With MS-B86bl, we obtain for the Ti-Cr-Mo-Co compound Ti4CrMoCo2 (P4/mmm) a heat of formation of -0.24 eV/atom.
With PBEsol, we obtain for the beryllium cadmium telluride Be4CdTe5 (I-4m2) a C13 of 40.86 GPa, a C33 of 91.22 GPa, a C44 of 37.37 GPa, a median energy of optical transitions of 4.903 eV, a Poisson's ratio (Voigt–Reuss–Hill average) of 0.264 and a polycrystalline longitudinal elastic wave velocity v_l of 4.258 km/s.
With HSE06, we obtain for NiCuSn (I4mm) (at 8 GPa) a computed energy gap of 0.00 eV.
Calculations on 4H-ZnS (P63mc) (+1% uniaxial strain along [0001]) with PBEsol yield a lowest q = 0 optical phonon frequency ν_opt (minus sign if imaginary) of 49.15 cm-1, a direction-averaged optical dielectric constant of 6.036, a direction-averaged n(0) of 2.457 and a birefringence (n_e − n_o) of 0.026. Experimentally, unstrained ZnS (phase not stated) has an electronic permittivity of 5.1. Experimentally, unstrained ZnS (sphalerite, F-43m) has a refractive index of 2.37 (at 589 nm). Experimentally, unstrained ZnS (wurtzite, P63mc) has a size of the birefringence of 0.004 (single crystal, at 1400 nm).
With SevenNet-0 (machine-learned potential), we obtain for AuP2Si4 (C2/m) a bulk modulus of 117 GPa.
With PET-OMAD-S (machine-learned potential), we obtain for Mg2N3P (Cmc21) (under uniaxial strain of +2.4% in the [010] direction) an E_strain of 3.695 meV per atom and a uniaxial stress σ (positive in tension) of 4.619 GPa.
With HSEsol, we obtain for CdFO2Sb (P21/m) (under uniaxial strain of +1% in the [010] direction) a computed smallest direct gap of 3.083 eV.
With rev-vdW-DF2, we obtain for the strontium molybdenum fluoride SrMoF6 (R-3m) a density of states within about 0.2 eV of the Fermi energy of 0.968 states/eV per atom, a DOS spin polarization near E_F of 100 % and a largest atomic spin magnetic moment of 1.706 μ_B.
With GW (G0W0@r²SCAN), we obtain for MgZn3SeTe3 (R3m) (on the lattice of MgCd3SeTe3) a computed smallest direct gap of 1.950 eV.
With PET-OMat-S (machine-learned potential), we obtain for the sodium silver cobalt chloride Na2AgCoCl6 (P-3m1) a lowest q = 0 optical phonon frequency ν_opt (minus sign if imaginary) of -77.07 cm-1.
Calculations on Hg3Se2Sn2Te3 (C2/m) with PET-OMAD-S (machine-learned potential) yield a heat of formation of -0.20 eV/atom.
Calculations on the Co-Rh-Ni-Al compound Co2RhNi2Al5 (Amm2) (under biaxial strain of -1% in the (010) plane) with r²SCAN yield a V/N of 11.7 Å3/atom.
With r²SCAN, we obtain for the indium gallium aluminum nitride InGa3Al2N6 (R3) (under biaxial strain of -2% in the (11-20) plane) a V/N of 11.4 Å3/atom.
With HSE06, we obtain for hexagonal WC (P-6m2) a computed energy gap of 0.00 eV. Experiment gives it a band gap of 0 eV (a metal, no gap).
With evGW0@r²SCAN, we obtain for the calcium magnesium oxide Ca2MgO3 (P-3m1) a computed energy gap of 6.90 eV.
With MS-PBEl, we obtain for the vanadium germanide V5Ge3 (P63/mcm) (remark: doubtful) a density of states within about 0.4 eV of the Fermi energy of 0.719 states/eV per atom, a DOS spin polarization near E_F of 10.82 % and a largest atomic spin magnetic moment of 0.996 μ_B.